Within PBE0-D3(BJ)//ωB97X-D3(BJ), gaseous V(SH)4⁻ (triplet, anion of: tetrakis(sulfanyl)vanadium) (remark: the singlet is spin-contaminated, so the true gap is probably about twice this) is found to have an E(singlet) − E(triplet) of 0.54 eV. Within r²SCAN-D4//ωB97X-D3(BJ), gaseous MoSCl3⁻ (triplet, anion of: trichlorosulfidomolybdenum) (remark: the singlet is spin-contaminated, so the true gap is probably about twice this) is found to have an E(singlet) − E(triplet) of 0.33 eV. gaseous V(OiPr)3 (name: triisopropoxovanadium) was studied in r²SCAN-D4//ωB97X-D3(BJ) (remark: the singlet is spin-contaminated, so the true gap may differ much), where its E(singlet) − E(triplet) equals 0.24 eV. Within r²SCAN-D4//ωB97X-D3(BJ), gaseous Nb(NMe2)2⁻ (triplet, anion of: bis(dimethylamido)niobium) (remark: the singlet is spin-contaminated, so the true gap is probably about twice this) is found to have an E(singlet) − E(triplet) of 0.13 eV. gaseous IrH2Cl2⁺ (triplet, cation of: dichlorodihydridoiridium) was studied in r²SCAN-D4//ωB97X-D3(BJ) (remark: the singlet is spin-contaminated, so the true gap is probably about twice this), where its E(singlet) − E(triplet) equals 1.08 eV. gaseous HfBr⁻ (triplet, anion of: hafnium monobromide) was studied in B2GP-PLYP-D3(BJ)//ωB97X-D3(BJ) (remark: the singlet is spin-contaminated, so the true gap is probably about twice this), where its E(singlet) − E(triplet) equals 0.15 eV. Within B2GP-PLYP-D3(BJ)//ωB97X-D3(BJ), gaseous TiMe⁻ (triplet, anion of: methyltitanium) (remark: the singlet is spin-contaminated, so the true gap is probably about twice this) is found to have an E(singlet) − E(triplet) of 0.50 eV. gaseous Ta(OH)2⁻ (triplet, anion of: dihydroxotantalum) was studied in ωB97M-V//ωB97X-D3(BJ) (remark: the singlet is spin-contaminated, so the true gap is probably about twice this), where its E(singlet) − E(triplet) equals 0.36 eV. Within B2GP-PLYP-D3(BJ)//ωB97X-D3(BJ), gaseous Ru(dmae)⁺ (triplet, cation of: (2-dimethylaminoethoxo)ruthenium) (remark: the singlet is spin-contaminated, so the true gap is probably about twice this) is found to have an E(singlet) − E(triplet) of 0.36 eV. gaseous TaCl(OMe)⁺ (triplet, cation of: chloro(methoxo)tantalum) was studied in PBE0-D3(BJ)//ωB97X-D3(BJ) (remark: the singlet is spin-contaminated, so the true gap is probably about twice this), where its E(singlet) − E(triplet) equals 0.16 eV.